First-principles data

[transition-state theory on ωB97M-V//r2SCAN+rVV10] amorphous HfO₂ with 6.7×10¹⁴ OH/cm², reaction HfCl4 → HfCl3* + Cl* at a full inhibitor layer of butyltrihydroxysilane (bound by Si(nBu)(OH)3 + OH* → SiC4H11O3* + H2O; 4.2 per nm²), less one molecule per cell,, supercell area 1.19 nm², p_gas = 10 Pa (remark: not checked against measurements; from a constrained structure, not a true saddle; one patch of a glass that a learned potential made; other bonds change too; the inhibitors move aside, over an unknown barrier; the product can fall back, so it assumes a further step that takes 1 s; the reference layer relaxed to a lower form; the top may be a constrained point on the way into the layer; with estimated vibrations): log10 of the site-normalised net rate (s⁻¹) at 150 °C, parallel reactions not considered = 1.2, log10 of the site-normalised net rate (s⁻¹) at 250 °C, parallel reactions not considered = 1.0, log10 of the site-normalised net rate (s⁻¹) at 350 °C, parallel reactions not considered = 0.8